Simulation summary

Cu2ZnSiTe2S2 in C2, temperature: 300 by Boltzmann equation in the hybrid HSE06 => mean phonon thermal conductivity at 300 K from Boltzmann transport with the HSE06 hybrid functional 4.82 W/m-K, phonon thermal conductivity κph in the direction where it is lowest, from the Boltzmann equation with HSE06 at 300 K 4.61 W/m-K, lattice thermal conductivity anisotropy ratio κ_max/κ_min at 300 K (BTE, HSE06) 1.09, mode-averaged relative phonon linewidth ⟨Γ/ω⟩ (HSE06 + BTE, 300 K) 2.59 %, coherence (tunnelling) conductivity normalised to total κL at 300 K (HSE06 + BTE) 1.70 %
PKU-5 (Al4B6O15), temperature: 300 by Boltzmann equation in the hybrid HSE06 => mean phonon thermal conductivity at 300 K from Boltzmann transport with the HSE06 hybrid functional 14.33 W/m-K, phonon thermal conductivity κph in the direction where it is lowest, from the Boltzmann equation with HSE06 at 300 K 10.14 W/m-K, lattice thermal conductivity anisotropy ratio κ_max/κ_min at 300 K (BTE, HSE06) 2.24, mode-averaged relative phonon linewidth ⟨Γ/ω⟩ (HSE06 + BTE, 300 K) 0.84 %, coherence (tunnelling) conductivity normalised to total κL at 300 K (HSE06 + BTE) 3.07 %
BiO5P in P212121, temperature: 300 by Boltzmann equation in the hybrid HSE06 => mean phonon thermal conductivity at 300 K from Boltzmann transport with the HSE06 hybrid functional 3.66 W/m-K, phonon thermal conductivity κph in the direction where it is lowest, from the Boltzmann equation with HSE06 at 300 K 2.54 W/m-K, lattice thermal conductivity anisotropy ratio κ_max/κ_min at 300 K (BTE, HSE06) 1.98, mode-averaged relative phonon linewidth ⟨Γ/ω⟩ (HSE06 + BTE, 300 K) 1.71 %, coherence (tunnelling) conductivity normalised to total κL at 300 K (HSE06 + BTE) 5.33 %
kawazulite (Bi2SeTe2), temperature: 300 by Boltzmann equation in the hybrid HSE06+D3 (remark: relaxed again to a c axis 8% shorter than its try's) => mean phonon thermal conductivity at 300 K from Boltzmann transport with the HSE06 hybrid functional 2.42 W/m-K, phonon thermal conductivity κph in the direction where it is lowest, from the Boltzmann equation with HSE06 at 300 K 1.43 W/m-K, lattice thermal conductivity anisotropy ratio κ_max/κ_min at 300 K (BTE, HSE06) 2.04, mode-averaged relative phonon linewidth ⟨Γ/ω⟩ (HSE06 + BTE, 300 K) 1.72 %, coherence (tunnelling) conductivity normalised to total κL at 300 K (HSE06 + BTE) 4.52 %; vs experimental value: thermal conductivity 0.013 W/(cm K), or 1.3 W/(m K) (300 K, lattice part, n-type)
Sr3Sc4O9 in R3, temperature: 300 by Boltzmann equation in the hybrid HSE06 => mean phonon thermal conductivity at 300 K from Boltzmann transport with the HSE06 hybrid functional 2.40 W/m-K, phonon thermal conductivity κph in the direction where it is lowest, from the Boltzmann equation with HSE06 at 300 K 2.21 W/m-K, lattice thermal conductivity anisotropy ratio κ_max/κ_min at 300 K (BTE, HSE06) 1.26, mode-averaged relative phonon linewidth ⟨Γ/ω⟩ (HSE06 + BTE, 300 K) 3.78 %, coherence (tunnelling) conductivity normalised to total κL at 300 K (HSE06 + BTE) 27.97 %
Cd4ZnTe5 in I-4, temperature: 300, grain: 20 by Boltzmann equation in the hybrid HSE06 => mean phonon thermal conductivity at 300 K from Boltzmann transport with the HSE06 hybrid functional 5.13 W/m-K, phonon thermal conductivity κph in the direction where it is lowest, from the Boltzmann equation with HSE06 at 300 K 4.89 W/m-K, lattice thermal conductivity anisotropy ratio κ_max/κ_min at 300 K (BTE, HSE06) 1.07, mode-averaged relative phonon linewidth ⟨Γ/ω⟩ (HSE06 + BTE, 300 K) 1.74 %, coherence (tunnelling) conductivity normalised to total κL at 300 K (HSE06 + BTE) 2.18 %, isotropically averaged κph for 20 nm grains at 300 K at the HSE06 level 1.13 W/m-K
ScVO3 in Pnma, temperature: 300 by Boltzmann equation in the hybrid HSE06 (remark: without scattering by spins) => mean phonon thermal conductivity at 300 K from Boltzmann transport with the HSE06 hybrid functional 4.50 W/m-K, phonon thermal conductivity κph in the direction where it is lowest, from the Boltzmann equation with HSE06 at 300 K 4.12 W/m-K, lattice thermal conductivity anisotropy ratio κ_max/κ_min at 300 K (BTE, HSE06) 1.24
HfN2Zn in P3m1, temperature: 300 by Boltzmann equation in the hybrid HSE06 => mean phonon thermal conductivity at 300 K from Boltzmann transport with the HSE06 hybrid functional 10.10 W/m-K, phonon thermal conductivity κph in the direction where it is lowest, from the Boltzmann equation with HSE06 at 300 K 9.11 W/m-K, lattice thermal conductivity anisotropy ratio κ_max/κ_min at 300 K (BTE, HSE06) 1.16, mode-averaged relative phonon linewidth ⟨Γ/ω⟩ (HSE06 + BTE, 300 K) 2.91 %, coherence (tunnelling) conductivity normalised to total κL at 300 K (HSE06 + BTE) 2.04 %
OPYZn in R-3m, temperature: 300 by Boltzmann equation in the hybrid HSE06 => mean phonon thermal conductivity at 300 K from Boltzmann transport with the HSE06 hybrid functional 7.79 W/m-K, phonon thermal conductivity κph in the direction where it is lowest, from the Boltzmann equation with HSE06 at 300 K 6.00 W/m-K, lattice thermal conductivity anisotropy ratio κ_max/κ_min at 300 K (BTE, HSE06) 1.45, mode-averaged relative phonon linewidth ⟨Γ/ω⟩ (HSE06 + BTE, 300 K) 2.26 %, coherence (tunnelling) conductivity normalised to total κL at 300 K (HSE06 + BTE) 2.73 %
CdMgTe2 in P-4m2, temperature: 300 by Boltzmann equation in the hybrid HSE06 => mean phonon thermal conductivity at 300 K from Boltzmann transport with the HSE06 hybrid functional 6.37 W/m-K, phonon thermal conductivity κph in the direction where it is lowest, from the Boltzmann equation with HSE06 at 300 K 5.72 W/m-K, lattice thermal conductivity anisotropy ratio κ_max/κ_min at 300 K (BTE, HSE06) 1.17, mode-averaged relative phonon linewidth ⟨Γ/ω⟩ (HSE06 + BTE, 300 K) 1.10 %, coherence (tunnelling) conductivity normalised to total κL at 300 K (HSE06 + BTE) 0.65 %
SrCu2O2 in I41/amd, temperature: 300 by Boltzmann equation in the hybrid HSE06 => mean phonon thermal conductivity at 300 K from Boltzmann transport with the HSE06 hybrid functional 2.28 W/m-K, phonon thermal conductivity κph in the direction where it is lowest, from the Boltzmann equation with HSE06 at 300 K 2.20 W/m-K, lattice thermal conductivity anisotropy ratio κ_max/κ_min at 300 K (BTE, HSE06) 1.11, mode-averaged relative phonon linewidth ⟨Γ/ω⟩ (HSE06 + BTE, 300 K) 7.50 %, coherence (tunnelling) conductivity normalised to total κL at 300 K (HSE06 + BTE) 15.48 %
F6PdSn in R-3, temperature: 300 by Boltzmann equation in the hybrid HSE06 (remark: without scattering by spins) => mean phonon thermal conductivity at 300 K from Boltzmann transport with the HSE06 hybrid functional 3.54 W/m-K, phonon thermal conductivity κph in the direction where it is lowest, from the Boltzmann equation with HSE06 at 300 K 3.16 W/m-K, lattice thermal conductivity anisotropy ratio κ_max/κ_min at 300 K (BTE, HSE06) 1.36